1. GeNb2O6 in C2/c: r2SCAN n(O 2p) per atom summed over filled states 4.8, occupied O 2p band center relative to the valence band maximum -3.54 eV
2. CeHO in R$\bar{3}$m: r2SCAN formation energy relative to the convex hull 18 meV/atom, cohesion energy 5.40 eV per atom, crystallographic density D$_x$ 5.83 g cm⁻³